DFT (r2SCAN) predicts that N trapped at a vacancy of Si in Pd<sub>2</sub>Si (P-62m) (the lowest of the inequivalent Si sites, N next to 1 Si and 3 Pd, host Si displaced off the lattice sites) has an energy quantum of the softest of the three localised nitrogen vibrations with the host held fixed of 44 meV, an energy quantum of the second-highest of the three localised nitrogen vibrations with the host held fixed of 44 meV and a ħω_max of the three N modes (fixed host) of 67 meV.
DFT (r2SCAN) predicts that N trapped at a vacancy in Zr (P6<sub>3</sub>/mmc) (nearest neighbors of N: 5 Zr) has an energy quantum of the softest of the three localised nitrogen vibrations with the host held fixed of 48 meV, an energy quantum of the second-highest of the three localised nitrogen vibrations with the host held fixed of 58 meV and a ħω_max of the three N modes (fixed host) of 59 meV.
DFT (r2SCAN) gives N<sub>i</sub> in Pt (Fm-3m) (N at its preferred site, with 4 Pt in its coordination shell) (remark: run without spin, though r2SCAN would give the crystal moments) an energy quantum of the softest of the three localised nitrogen vibrations with the host held fixed of 83 meV, an energy quantum of the second-highest of the three localised nitrogen vibrations with the host held fixed of 83 meV and a ħω_max of the three N modes (fixed host) of 83 meV.
DFT (r2SCAN) predicts that N migration by the interstitial mechanism in NiSi (Pnma) (at the highest saddle for diffusion along [100], N next to 2 Si and 2 Ni) has an energy ħω of the lower of the two N modes transverse to the diffusion path (frozen lattice) of 71 meV and a higher vibrational energy ħω of N perpendicular to the migration path (host atoms fixed) of 97 meV.
DFT (r2SCAN) gives N trapped at a vacancy of Al in PtAl<sub>2</sub> (Fm-3m) (4-fold Al-coordinated N, one Pt atom transferred from the Pt to the Al sublattice) an energy quantum of the softest of the three localised nitrogen vibrations with the host held fixed of 52 meV, an energy quantum of the second-highest of the three localised nitrogen vibrations with the host held fixed of 52 meV and a ħω_max of the three N modes (fixed host) of 61 meV.
DFT (r2SCAN) gives N interstitial migration in Ni<sub>3</sub>Si (Pm-3m) (rate-limiting transition state for 3D diffusion, N with 1 Si and 3 Ni neighbors) an energy ħω of the lower of the two N modes transverse to the diffusion path (frozen lattice) of 81 meV and a higher vibrational energy ħω of N perpendicular to the migration path (host atoms fixed) of 98 meV.
DFT (r2SCAN) gives N<sub>i</sub> in TiSi (Pnma) (lowest-energy site, N coordinated by 4 Ti and 2 Si) an energy quantum of the softest of the three localised nitrogen vibrations with the host held fixed of 23 meV, an energy quantum of the second-highest of the three localised nitrogen vibrations with the host held fixed of 47 meV and a ħω_max of the three N modes (fixed host) of 85 meV.